DFT results

Within MS0, cubic perovskite SrNbO₃ (P = 15 GPa) is found to have a calculated band-gap energy of 0.00 eV.
Within DFT (r2SCAN), Ti₄Mn₃Fe (I4/mmm, #139) (uniaxial strain ε = +1.6% along [001]) is found to have a calculated band-gap energy of 0.00 eV.
ScTiPd₆ (P4/mmm, #123) was studied in PBEsol+SOC, where its calculated band-gap energy equals 0.00 eV.
Within PBEsol+D3(BJ), C₄H₁₂Si (Pnma, #62) (P = 2 GPa) is found to have a calculated band-gap energy of 6.19 eV.
MoAsP (Pca2₁, #29) was studied in MS0, where its calculated band-gap energy equals 0.00 eV.
Within PBEsol+DMFT, Mn₅CoSn₆ (Immm, #71) is found to have a calculated band-gap energy of 0.00 eV.
Within DFT-LDA, GeClBr (C2/m, #12) (P = 6 GPa) is found to have a calculated band-gap energy of 1.85 eV.
Pb₅SnSe₆ (P-3m1, #164) was studied in DFT-LDA (remark: doubtful: the gap is so narrow that the bands may be crossed or inverted), where its calculated band-gap energy equals 0.09 eV.
Within DFT-LDA, YNiSb (F-43m, #216) (+1.6% biaxial (001) strain at constant perpendicular cell length) is found to have a calculated band-gap energy of 0.21 eV.
Ru2CuAl6 (Immm) (on the lattice of Ag2CuAl6) was studied in r²SCAN+rVV10, where its calculated band-gap energy equals 0.00 eV.
Ag₁₅P₄S₁₆Cl₃ (I-43d, #220) (biaxially strained by +3% in the (110) plane) was studied in DFT (PBEsol) (remark: doubtful: the cells may differ in a second way, such as a distortion that only some of them made, so their differences needn't come from the stated change), where its calculated band-gap energy equals 1.02 eV.
Within hybrid DFT (HSE06), Ga5ScN6 (Pmm2) (on the lattice of Ga5AlN6) is found to have a calculated band-gap energy of 3.59 eV.
RuAu₄Cu₃ (Pmmm, #47) was studied in HISS, where its calculated band-gap energy equals 0.00 eV.
Within r²SCAN+D4, C₄H₅N₃O₅ (P-1, #2) (-3.6% biaxial (001) strain at constant perpendicular cell length) is found to have a calculated band-gap energy of 2.81 eV.
Within hybrid DFT (HSE06), Ni2Ti3O8 (C2/m) is found to have a calculated band-gap energy of 3.07 eV.
C₁₀H₈N₂S₂ (P2₁/c, #14) (P = 1.5 GPa) was studied in HSE06+D3, where its calculated band-gap energy equals 3.54 eV.